{"compound": "CoFe", "space_group": "Pm-3m", "system": "(110) surface, 9.9 Å thick", "method": "LDA", "work function [eV]": 4.9}
{"compound": "ordered Mg0.8Zn0.2O", "space_group": "Immm", "system": "(010) surface, 8.4 Å thick", "method": "r²SCAN", "ionization potential [eV]": 5.1}
{"compound": "ordered Sc0.5Al0.5N", "space_group": "R-3m", "system": "(11-20) surface, 7.6 Å thick", "method": "PET-OMat-S (machine-learned potential)", "surface energy [J/m²]": 2.6}
{"compound": "GaNO4", "space_group": "I-4", "system": "(100) surface, 9.1 Å thick", "method": "PBEsol", "ionization potential [eV]": 7.7}
{"compound": "MoSeTe3Zr", "space_group": "Pm", "method": "PET-OMat-S (machine-learned potential)", "remark": "doubtful: it includes the strain energy of another functional's geometry", "energy of formation [eV per atom]": -0.6}
{"compound": "Sb2Te3", "space_group": "Pnma", "system": "ultrathin sheet, 2 layers thick", "method": "PBE+D3(BJ)", "ionization potential [eV]": 4.6}
{"compound": "Pb4S3SnTe2", "space_group": "I4mm", "system": "(010) surface, 9.3 Å thick", "method": "r2SCAN+rVV10", "calculated smallest direct gap [eV]": 0.544}
{"compound": "B2 AlCo", "system": "(110) surface, 12.1 Å thick", "method": "PBE", "work function [eV]": 4.9}
{"compound": "PdSe2", "space_group": "Pa-3", "system": "P replacing Se (PSe), 1-in-16 replacement", "method": "PBE", "substitution energy [eV]": -0.2}
{"compound": "MoS4Ti", "space_group": "P-6m2", "system": "In replacing Ti (InTi), 1-in-4 replacement", "method": "PBE+D3(BJ)", "density of states within about 0.4 eV of the Fermi level [states/eV per atom]": 0.260}
{"compound": "In4SSe2Te", "space_group": "P3m1", "system": "Br replacing Se (BrSe) (site 2 of 2), 1-in-8 replacement", "method": "PBE+D3(BJ)", "remark": "doubtful", "net spin moment of the cell [μB]": 0.110, "largest spin moment on one atom [μB]": 0.007}
{"compound": "Ru2GaP", "space_group": "P21", "system": "(100) surface, 14.1 Å film", "method": "r²SCAN", "work function [eV]": 4.6}